* Ta₂AlC MAX phase in P6₃/mmc, No. 194, titanium on the tantalum site (TiTa), 1 in 16: HSE12s density of states within about 0.4 eV of the Fermi level 0.255 states/eV per atom
* CsAgAu₂Se₂ in C2/m, No. 12, neutral antisite selenium on the silver sublattice (SeAg), 36-atom cell: HSE06 hybrid DFT calculated widest gap near the Fermi level 1.940 eV, net spin moment of the cell 1 μB, largest spin moment on one atom 0.458 μB